KBi(SO4)2 (R32) was studied in r2SCAN meta-GGA, where its conduction-band density-of-states effective mass equals 13 m0, its effective density of states in the conduction band at 300 K equals 1.2e+21 cm^-3, its energy separation to the next conduction band equals 0.00 eV, its hole effective mass mh* equals 6.0 m0, its mdh* equals 14 m0 and its effective density of states in the valence band at 300 K equals 1.3e+21 cm^-3.
Within r2SCAN meta-GGA, Ba2LaTaO6 (P2_1/c) is found to have a conduction-band density-of-states effective mass of 1.5 m0, an effective density of states in the conduction band at 300 K of 4.5e+19 cm^-3, an energy separation to the next conduction band of 0.00 eV, a hole effective mass mh* of 3.2 m0, a mdh* of 8.7 m0 and an effective density of states in the valence band at 300 K of 6.5e+20 cm^-3.
TlNdMo2O8 (P4/nnc) was studied in r2SCAN meta-GGA, where its conduction-band density-of-states effective mass equals 2.2 m0, its effective density of states in the conduction band at 300 K equals 8e+19 cm^-3, its energy separation to the next conduction band equals 0.00 eV, its hole effective mass mh* equals 2.4 m0, its mdh* equals 4.6 m0 and its effective density of states in the valence band at 300 K equals 2.5e+20 cm^-3.
Cs2RbHoF6 (P2_1/c) was studied in r2SCAN meta-GGA, where its conduction-band density-of-states effective mass equals 0.48 m0, its effective density of states in the conduction band at 300 K equals 8.4e+18 cm^-3, its energy separation to the next conduction band equals 1.31 eV, its hole effective mass mh* equals 34 m0, its mdh* equals 31 m0 and its effective density of states in the valence band at 300 K equals 4.3e+21 cm^-3.
Within r²SCAN+rVV10, RbKHg2Br6 (R3) is found to have a conduction-band density-of-states effective mass of 0.34 m0, an effective density of states in the conduction band at 300 K of 5.1e+18 cm^-3, an energy separation to the next conduction band of 4.23 eV, a hole effective mass mh* of 0.69 m0, a mdh* of 3.8 m0 and an effective density of states in the valence band at 300 K of 1.9e+20 cm^-3.
Tl2Cu3FeTe4 (C222) was studied in r²SCAN+rVV10, where its conduction-band density-of-states effective mass equals 0.54 m0, its effective density of states in the conduction band at 300 K equals 9.9e+18 cm^-3, its splitting between the lowest CB and the next like-spin CB equals 0.35 eV, its hole effective mass mh* equals 0.81 m0, its mdh* equals 2.6 m0 and its effective density of states in the valence band at 300 K equals 1.1e+20 cm^-3.
Within r²SCAN+U, KMn(PO4)2 (P-1) is found to have a conduction-band density-of-states effective mass of 1.5 m0, an effective density of states in the conduction band at 300 K of 4.5e+19 cm^-3, a splitting between the lowest CB and the next like-spin CB of 1.69 eV, a separation between the spin-up and spin-down conduction band minima of 2.51 eV, a hole effective mass mh* of 3.4 m0 and a mdh* of 5.8 m0.
Li2AgBiBr6 (C2) was studied in r²SCAN+rVV10, where its conduction-band density-of-states effective mass equals 2.0 m0, its effective density of states in the conduction band at 300 K equals 7.2e+19 cm^-3, its energy separation to the next conduction band equals 0.30 eV, its hole effective mass mh* equals 2.5 m0, its mdh* equals 4.6 m0 and its effective density of states in the valence band at 300 K equals 2.5e+20 cm^-3.